Simulation summary

compound  functional  remark  shortest bond from adsorbate P to surface Si [Å]  shortest bond from adsorbate P to surface Mo [Å]  F-P bond length within the adsorbate [Å]
PF$_2$ bound to the silicon-terminated (10$\bar{1}$1) face of hexagonal-phase MoSi$_2$  rev-vdW-DF2  the surface itself rearranges  2.30  2.38  1.60